Calculated properties

Crystal; Space group; Method; Result
gallium aluminum telluride GaAl₂Te₃; No. 12; HSE06; calculated band gap energy E_g of the free-standing monolayer 2.40 eV
UB2O6; C2/c; HSE06; calculated band gap energy E_g of the free-standing monolayer 4.97 eV
Zn₂(TeO₃)Br₂; No. 56; HSE06; calculated band gap energy E_g of the free-standing monolayer 4.71 eV
calcium tin sulfide CaSn₂S₅; No. 59; r²SCAN+rVV10; "calculated band gap energy E_g of the free-standing monolayer 1.74 eV; calculated single-layer band gap including spin-orbit interaction 1.75 eV"
zirconium nitride iodide; No. 59; r²SCAN+rVV10; "calculated band gap energy E_g of the free-standing monolayer 1.76 eV; calculated single-layer band gap including spin-orbit interaction 1.62 eV"
PbIn₂Br₂Cl₂; No. 12; HSE06; calculated band gap energy E_g of the free-standing monolayer 3.24 eV
zinc vanadium chloride ZnVCl₄; No. 10; HSE06; calculated band gap energy E_g of the free-standing monolayer 4.04 eV
GdHBrF; No. 166; HSE06; calculated band gap energy E_g of the free-standing monolayer 5.75 eV